compound; symmetry; functional; remark; highest zone-center phonon [cm⁻¹]
HfRuCrN3; I4mm; PET-OMat-S (machine-learned potential); without LO-TO splitting; 607